First-principles data

According to r²SCAN + transition-state theory with a kT/h prefactor, a Si dangling bond (backed by three Si, a model of the Pb1 centre) near the interface of Si(001) surface covered with Si4O5N2 (1.0 Å into the Si from interface 2, total charge 0, reaction: among the atoms of Si-F + H2O, a step that breaks Si-F and Si-O and forms Si-O and Si-F) (remark: one path at one site in one model; a more direct path may be much lower; not checked against measurements) has a log10 of the forward rate per second (at 125 °C) of -18.2, a log10 of the forward rate per second (at 400 °C) of -5.3, a log10 of the reverse rate per second (at 125 °C) of -7.8 and a log10 of the reverse rate per second (at 400 °C) of 0.9.